## α-cristobalite SiO2(101) with 4.9 single silanols per nm², reaction O-GaEt(OH)* + H2O → O-Ga(OH)2* + C2H6 (co-reactant's ligand exchange; following O-H* + GaEt3 → O-GaEt2* + C2H6 and then O-GaEt2* + H2O → O-GaEt(OH)* + C2H6; the grafted Ga is bonded to one O and one OH of the surface), 1.63 nm² cell
transition-state theory on rev-vdW-DF2//r2SCAN+rVV10 results
remark: r2SCAN+rVV10 missed its lab check on barriers; a higher saddle may lie on the way
log10 of the rate constant of crossing the barrier in s⁻¹ (from the adsorbed state, 400 °C): 1.0

## Ge(100)-(2×1), with one H on each dimer atom, etch step (*Ge)2GeCl2 → the surface without it + GeCl2(g) (GeCl2 leaving; once the site has reacted with 1 HCl), 1.28 nm² cell
transition-state theory on RPBE//r2SCAN+rVV10 results
remark: r2SCAN+rVV10 missed its lab check on barriers; the products lie above the transition state; the saddle may be that of another motion
log10 of the rate constant of crossing the barrier in s⁻¹ (25 °C): -0.9
log10 of the rate constant of crossing the barrier in s⁻¹ (250 °C): 5.8
log10 of the rate constant of crossing the barrier in s⁻¹ (600 °C): 9.4

## β-Si3N4(0001) surface with 6.0 NH2 groups and 6.0 NH groups per nm², etch step (*N)2(*NH)SiH + HF(g) → (*N)2(*NH)SiF + H2(g) (HF replacing H), 1.50 nm² cell
transition-state theory on RPBE//r2SCAN+rVV10 results
remark: r2SCAN+rVV10 missed its lab check on barriers
log10 of the rate constant of crossing the barrier in s⁻¹ (from the adsorbed state, 25 °C): -16.2
log10 of the rate constant of crossing the barrier in s⁻¹ (from the adsorbed state, 250 °C): -3.6
log10 of the rate constant of crossing the barrier in s⁻¹ (from the adsorbed state, 600 °C): 3.1